First-principles data

1. Zr6InSb in Pm-3, no. 200, (201) facet: r2SCAN work function Φ 3.82 eV
2. CsCu4S3 in P4/mmm, no. 123, (101) facet: r2SCAN+rVV10 work function Φ 3.71 eV
3. LaNiN in P42/mmc, no. 131, (102) facet, ISPIN = 1: r2SCAN work function Φ 2.72 eV
4. AuO2 (gold dioxide) in P42/mnm, no. 136, (210) facet: r2SCAN work function Φ 6.73 eV
5. Ta2NiAl3 in R-3m, no. 166, (11-23) facet, ISPIN = 1: r2SCAN work function Φ 4.38 eV
6. SrLa4Pb2GeBi in C2/m, no. 12, (010) facet: r2SCAN work function Φ 4.26 eV
7. WTe5 in Cmcm, (010) surface: r2SCAN+rVV10 work function Φ 4.39 eV
8. CaHfSb in P4/nmm, (001) surface: r2SCAN work function Φ 2.32 eV
9. HfZrO in P21/c, no. 14, (30-2) facet: r2SCAN work function Φ 3.18 eV
10. Na7Ca2Pd in P4/nmm, no. 129, (110) facet: r2SCAN work function Φ 2.72 eV
11. InSn in P4/mmm, no. 123, (103) facet: r2SCAN+rVV10 work function Φ 4.21 eV
12. PrMo2Si2C in P4/mmm, no. 123, (112) facet: r2SCAN work function Φ 3.96 eV
13. MnB4 (manganese tetraboride) in Immm, no. 71, (121) facet: r2SCAN work function Φ 5.05 eV
14. Sc5GaS4 in I4/m, no. 87, (001) facet: r2SCAN work function Φ 3.22 eV
15. hexagonal ditungsten trinitride, (0001) facet: r2SCAN work function Φ 7.16 eV
16. Hf3Se4 in P63/m, (21-30) surface: r2SCAN work function Φ 4.31 eV
17. TiTc2Si in Fm-3m, no. 225, (210) facet: r2SCAN work function Φ 4.10 eV
18. Hf2Ni in I4/mcm, (312) surface, no spin: r2SCAN work function Φ 3.92 eV
19. Sc2WB6 in P63/mmc, no. 194, (10-11) facet: r2SCAN work function Φ 3.61 eV
20. L12 ScIn3, (211) facet: r2SCAN work function Φ 3.96 eV
21. MnFe6Co2 in C2/m, no. 12, (13-2) facet: r2SCAN work function Φ 4.13 eV
22. Fe2Zn in Immm, no. 71, (015) facet: r2SCAN work function Φ 4.42 eV
23. Ce3MnC3 in Cmcm, no. 63, (111) facet: r2SCAN work function Φ 2.20 eV
24. Ta4PtP in P4/mcc, no. 124, (211) facet: r2SCAN work function Φ 4.39 eV